P3121 GaPO4(10-10) on P42/mnm SnO2(101) | r2SCAN+rVV10 | interface separation energy 0.821 J/m² | d_min (film–substrate) 1.90 Å | interface dipole 0.248 eV
hexagonal scandium diboride (112̄0) grown on β-W(100) | r2SCAN+rVV10 | interface separation energy 4.80 J/m² | d_min (film–substrate) 2.09 Å | CPD -1.34 eV
orthorhombic indium(I) iodide (111) grown on tetragonal barium titanate (110) | r2SCAN+rVV10 | interface separation energy 0.716 J/m² | d_min (film–substrate) 2.31 Å | interface dipole 1.01 eV
magnesium–SiGe(110) interface | r²SCAN | γ_int 0.504 J/m²
C2/m NbTe2(20-1) on Fm-3m AgBr(110), fit 2 | r2SCAN+rVV10 (remark: this method failed a lab check: work of separation) | interface separation energy 0.393 J/m²
orthorhombic molybdenum trioxide (100) grown on tetragonal Ba₄Sb₂O(001) | r2SCAN+rVV10 | interface separation energy 1.43 J/m² | d_min (film–substrate) 2.82 Å | interface dipole 3.14 eV
rhombohedral sodium yttrium sulfide (101̄4) grown on cubic gallium phosphide (110) | r2SCAN+rVV10 | interface separation energy 0.662 J/m² | d_min (film–substrate) 2.46 Å | interface dipole -1.22 eV
silver–aluminum antimonide (110) interface | r2SCAN with HSE06 band edges (remark: this method failed a lab check: a barrier's change between two contacts on one III–V crystal; this method failed a lab check: a barrier's change between two nitrides or other such compounds on Si or Ge) | n-SBH 0.965 eV | p-SBH 0.606 eV
layered antiperovskite Na₄OI₂(001) grown on tetragonal tin dioxide (100), lattice match 3 | r2SCAN+rVV10 | interface separation energy 0.588 J/m² | d_min (film–substrate) 2.31 Å | interface dipole -1.53 eV
tungsten disulfide/BiITe bilayer | r2SCAN+rVV10 with HSE06 band edges (remark: this method failed a lab check: barrier for holes) | valence band step from WS₂ to BiITe 0.0601 eV
cubic lead selenide (110) on a pyrochlore lutetium stannate (110) substrate | r2SCAN+rVV10 with HSE06 band edges | valence band step from Lu₂Sn₂O₇ to PbSe 2.66 eV | conduction band step from Lu₂Sn₂O₇ to PbSe -1.48 eV
tungsten disulfide/In2Se3-tet bilayer | r2SCAN+rVV10 with HSE06 band edges | conduction band step from In₂Se₃-tet to WS₂ 0.169 eV